DFT results

Formula & System & Method & Remark & Result \\
\hline
amorphous CaMgSi2O6 & reaction Ca-O + H2O → Ca-OH + H-O of one molecule with one Ca-O bond, at one 2.45 Å bond picked for a low transition state and for a low product, with the attacked Ca bonded to 5 O, and the leaving O to 1 Si, 1 Mg and 1 Ca at angles of 98° and 137° to the bond & r²SCAN+rVV10 & this method missed its lab check on reaction energies; a learned potential made the glass; other bonds change too; the search is unsure in glasses with a metal & Δ$_r$E relative to the infinitely separated molecule and glass, negative if exoergic -1.24 eV \\
H2O adsorbed on bare TaC(100) & coverage 0.78 per nm², intact & r²SCAN+rVV10 & this method missed its lab check & E$_{ad}$ (negative values indicate attraction to the surface) -0.85 eV \\
the gas-phase reaction Cu2(Me-amd)2 → 2 Cu(Me-amd) & Me-amd: N,N'-dimethylacetamidinate & optB88-vdW//PBE0-D3(BJ) & not checked against measurements & reaction enthalpy for dissociation at 298 K 426.6 kJ mol⁻¹ \\
amorphous In-Ga-Zn-O (In:Ga:Zn = 1:3:6) & O atom (bonded to 1 In, 1 Ga and 2 Zn; 3.58 Å from the defect) at interstitial H (charge -1; as a hydroxyl; nearest metals Zn at 2.3 Å, Zn at 2.4 Å, Ga at 2.4 Å, Zn at 2.7 Å and Zn at 2.9 Å) & HSE06 on r²SCAN geometries & such values missed their lab check; a learned potential made the glass; metals trap two of the electrons, and in HSE06 such forms are almost never as stable as charge +1 & C_Q(¹⁷O) -1.13 MHz \\